Calculated properties

Formula	Symmetry	System	Method	Remark	Result
o-HfO2	#29	pair made of an O vacancy defect and La at the Hf position, charge 0, spin 1/2, on the O site with 3 Hf at a mean 2.10 Å, about C1 symmetry, nucleus: Hf with 6 O at 2.03 to 2.21 Å, 3.57 Å from the atom with the most spin	r2SCAN on HSE06 geometries	the electron may be partly the host's own	Voronoi spin population of the atom 0.167 electrons
4H-SiC	#186	pair made of Sc at the Si position and Cl at the C position, 4H polytype, charge -1, spin 1/2, on the hexagonal site of C and the quasi-cubic site of Si, about C1 symmetry, nucleus: Si with 3 C at 1.83 to 1.84 Å, 1 Cl at 2.38 Å and 3 Si at 2.63 to 2.64 Å, with the most spin	DD-PBE0 on HSE06 geometries	-	Voronoi spin population of the atom 0.292 electrons
monoclinic ZrO2	#14	pair made of H in an interstitial position and Cl at the O position, charge -1, spin 1/2, on the O site with 3 Zr at a mean 2.09 Å, about C1 symmetry, nucleus: Zr with 6 O at 2.12 to 2.30 Å and 1 Cl at 2.47 Å, with the most spin	HSE06	-	Voronoi spin population of the atom 0.440 electrons; net s-electron spin within the atom's projector augmented-wave sphere 0.034 electrons; PAW-sphere p spin population of the atom -0.001 electrons; Nd↑ − Nd↓ in the atom's PAW sphere 0.327 electrons
diamond cubic Si	#227	pair made of a substitutional Zn atom and a substitutional Te atom, charge +1, spin 1/2, about Cs symmetry, nucleus: Si with 4 Si at 2.35 to 2.36 Å, 3.78 Å from the atom with the most spin, mean of 2 alike	PBEsol on HSE06 geometries	probably depends on the cell's size	Voronoi spin population of the atom 0.012 electrons